DFT results

zinc-blende CdS in F-43m, silicon on the cadmium site, 1 in 16; r2SCAN; substitution energy 2.8 eV